H2O on Ru(10-15) precovered with 1.8 ethylbenzene molecules per nm², 1.69 nm² cell, PhEt: ethylbenzene
functional: rev-vdW-DF2
remark: this method missed its lab check on clean surfaces
E_ads (negative if bound): -0.60 eV

CH3 adsorbed on Rh(211) precovered with 5.6 Cl per nm², 1.07 nm² cell
functional: r2SCAN+rVV10//rev-vdW-DF2
remark: the same calculation in rev-vdW-DF2 missed its lab check on clean surfaces; the slab's lower magnetic state isn't used
E_ads (negative if bound): -1.83 eV
adsorption energy penalty vs. the clean surface (positive = weaker binding): 0.57 eV

MoBr4 adsorbed on Si-terminated Mo3Si(110) precovered with 7.4 CH3 per nm², 1.35 nm² cell
functional: RPBE//rev-vdW-DF2
remark: the same calculation in rev-vdW-DF2 missed its lab check on clean surfaces; the layer has a lower arrangement that the search missed
E_ads (negative if bound): 0.21 eV

Al(CH3)3 adsorbed on Mo(321) precovered with 3.6 N(CH3)2 per nm², 1.11 nm² cell
functional: optB88-vdW//rev-vdW-DF2
remark: the same calculation in rev-vdW-DF2 missed its lab check on clean surfaces; the layer rearranges into a higher form than its reference, and a lower one may exist; an adsorbed state may be short-lived; it may split as it lands
E_ads (negative if bound): -0.53 eV
adsorption energy penalty vs. the clean surface (positive = weaker binding): 1.84 eV

Ru(EtCp)2 adsorbed on bare wurtzite ZnO(10-10), coverage 0.54 per nm², intact
functional: RPBE-D3//r2SCAN+rVV10
remark: not checked against measurements
adsorption energy E_ads (negative = exothermic): -1.64 eV